First-principles data

## SnGe2SeTe2 [Cm], (010) surface, 8.3 Å film
MACE-MPA-0 (machine-learned potential) results
surface energy: 0.18 J m-2